First-principles data

Crystal & Space group & Case & experimental value & Theory & Remark & Result \\
\hline
SrCa3Zr4N8 & C2/m & - & - & MACE-MPA-0 (machine-learned potential) & - & K0 155 GPa \\
orthorhombic Zr2PdPtGe2 & No. 26 & - & - & r²SCAN & - & theoretical density 10.17 g/cm³; average nearest-neighbour interatomic distance 2.621 angstrom; unit-cell parameter a 3.976 angstrom; lattice constant b 7.714 angstrom; c lattice constant 6.699 angstrom; mean nearest-neighbour (NN) distance of platinum for a coordination number of 12 2.884 angstrom \\
SrFeO2Cl & C2/m & neutral O vacancy (3-fold site), 30-atom cell & - & HSE & not the ground state; doubtful & calculated widest DOS gap near the Fermi level EF 0.885 eV \\
monoclinic HfSn2GeO8 & No. 8 & neutral hafnium on the tin site (Hf_Sn) (site 1 of 2), 36-atom supercell, referenced to the pure elements & - & r²SCAN & - & formation enthalpy -5.62 eV \\
monoclinic Pb2HgS3 & No. 12 & - & - & HISS+SOC & - & effective mass of electrons 0.23 m0 \\
(100) tetragonal CrPd8 surface & No. 139 & thickness t = 16.4 Å & - & HSE & not the ground state & DOS within ~0.2 eV of EF 0.543 states/eV per atom; spin polarisation in the vicinity of the Fermi level 56.30 %; largest single-site spin moment (m_max) 3.576 μ_B \\
InSn5 & - & (010) film, t_film ≈ 14 Å, surface ∥ parent {110}_tet, Pb replacing the outermost Sn & - & HSE & - & calculated band gap 0.00 eV \\
triclinic ScHf5N5 & No. 2 & substitutional selenium on the nitrogen site (Se_N) (site 1 of 3), 1 out of 15 & - & HSE & - & DOS within ~0.4 eV of EF 0.271 states/eV per atom \\
(11-20) trigonal B3P2As surface & No. 156 & thickness t = 8.1 Å & - & r²SCAN & - & average nearest-neighbour interatomic distance 1.942 angstrom; z_max − z_min of the slab's atomic positions 7.138 angstrom; smallest interatomic separation 1.897 angstrom \\
(110) orthorhombic Zr5In3 surface & No. 69 & thickness t = 12.7 Å & - & PET-OMAD-S (machine-learned potential) & - & specific surface energy 1.43 J m-2 \\
(101) tetragonal AuGaSe2 surface & No. 84 & thickness t = 17.6 Å & - & LDA & - & ionization energy 6.11 eV \\
trigonal W2C & No. 162 & substitutional magnesium on the tungsten site (Mg_W), 1 out of 18 & - & rev-vdW-DF2 & - & DOS within ~0.4 eV of EF 0.485 states/eV per atom \\
PdAu12Ag3 & P4/mmm & neutral Au vacancy (site 5 of 5), 32-atom cell, from the pure elements & - & r²SCAN & - & formation enthalpy 0.54 eV \\
(11-20) hexagonal CaHgO2 surface & No. 194 & thickness t = 7.1 Å & - & HISS & - & electron affinity χ 1.71 eV \\
BiTeSe4 & P-1 & sheet, 3 layers & - & r²SCAN-L & - & DOS within ~0.2 eV of EF 0.616 states/eV per atom \\
orthorhombic Hf2ZrN & No. 52 & - & - & GGA-PBEsol & - & K0 146 GPa \\
trigonal Ni5AgIn9 & No. 157 & - & - & HSE & - & DOS within ~0.4 eV of EF 0.234 states/eV per atom \\
TaCu2Al & P4mm & - & - & HSE & - & DOS within ~0.4 eV of EF 0.295 states/eV per atom \\
tetragonal Ag2HgO4 & No. 88 & - & - & PBE0 & - & calculated widest DOS gap near the Fermi level EF 2.553 eV; calculated HOMO-LUMO gap 2.553 eV \\
rock salt LiF & - & - & band gap = 13.6 eV (direct, at zone centre) & PBEsol+D3 & - & calculated widest DOS gap near the Fermi level EF 9.174 eV; calculated HOMO-LUMO gap 9.174 eV \\
(100) tetragonal LaPd4Sn2 surface & No. 136 & thickness t = 12.0 Å & - & GGA-PBEsol & - & E_vac − EF 3.33 eV \\
(110) δ-LiAlO2 surface & - & thickness t = 8.2 Å & - & LAK & doubtful: it includes the strain energy of another functional's geometry & specific surface energy 2.17 J m-2 \\
orthorhombic Sc2IrInO8 & No. 65 & neutral indium on the scandium site (In_Sc), 24-atom supercell & - & HSE & - & DOS within ~0.4 eV of EF 0.098 states/eV per atom \\
In2PBi & I-42d & Sn substituting for Bi, 1 in 8 & - & vdW-DF-C09 & doubtful: it includes the strain energy of another functional's geometry & energy of substitution 0.47 eV \\